Computed values

Crystal; Space group; Case; Theory; Remark; Workfunction [eV]; expt.
In5Mg; -; slab model of the (10-10) surface, t_film ≈ 10 Å, surface ∥ parent {11-20}_hex, Ag replacing the outermost In; DFT (PBE); -; 3.93; -
δ-TiN; -; (0 0 1) surface, 16.8 Å thick layer; vdW-DF; -; 2.80; TiN (Fm-3m): work function 4.7 eV
ordered Zr0.5Ti0.5SeTe; Pm; isolated sheet, 2 monolayers; DFT (LDA); doubtful; 5.13; -
Sn2InPd; P-3m1; (11-20) surface, 6.7 Å thick layer; DFT (PBEsol); -; 4.37; -
NbTiSi4; F222; (1 1 0) surface, 6.3 Å thick layer; DFT (PBE); -; 4.16; -
TiMoSi2; -; (100) film, about 8 Å thick (on the ordered crystal's own axes), with Ta for the outermost Ti; DFT (PBE); -; 4.46; -
monoclinic WP2; -; (1 0 0) surface, 11.1 Å thick layer; AM05; -; 4.60; -
B31 RhGe; -; (0 0 1) surface, 13.0 Å thick layer; DFT (LDA); -; 4.63; -
IrMn3; P63/mmc; (10-10) surface, 13.4 Å thick layer; DFT (PBEsol); doubtful; 4.95; -
MoTe2; -; Te-site Sb in a sheet, 12.5% Sb-doped; revTPSS; doubtful; 4.81; -
CuNi2Ir; Pmmm; (1 1 0) surface, 8.4 Å thick layer; DFT (PBEsol); -; 5.32; -
Sn2GeTe6; -; sheet; HSE06+D3(BJ); doubtful: this k-mesh is coarse for a metal; 5.33; -
CuSnO2; P4mm; sheet, 3 layers; PBE+D3(BJ); doubtful; 5.06; -
ordered Sb2Se1.5Te1.5; -; Se-site As (6-fold site) in a sheet, substituted fraction x = 1/6; DFT (PBEsol); doubtful; 5.08; -
ReMo3S8; Cm; isolated sheet, 2 monolayers; optB86b-vdW; doubtful; 4.50; -
ordered TiSi0.5Ge1.5; P2/c; (0 0 1) surface, 6.5 Å thick layer; DFT (PBEsol); -; 4.11; -
hcp Cd; P63/mmc; (10-10) surface, 10.2 Å film; DFT (PBEsol); -; 4.26; Cd (hexagonal close-packed, P63/mmc): work function 4.07 eV (photoelectric)
TiSi; Cmmm; (010) surface, 18.8 Å film; DFT (PBE); -; 3.58; -
hcp Ag; -; (0001) surface, 7.1 Å thick layer; DFT (PBEsol); -; 4.62; Ag (Fm-3m): work function 4.7 eV (photoelectric)
CrB-type VB; Cmcm; (001) surface, 10.4 Å film; DFT (LDA); -; 4.32; -
B1 LaP; -; (0 0 1) surface, 18.1 Å thick layer; DFT (PBEsol); -; 3.58; -
Si2CGe; P63mc; (10-10) surface, 11.8 Å film; PBE+D3(BJ); -; 5.19; -
MnCo; P-6m2; (11-20) surface, 8.5 Å film; DFT (PBEsol); doubtful; 4.49; -
anti-rutile Ti2N; -; (1 0 0) surface, 5.0 Å thick layer; DFT (PBE); -; 3.34; -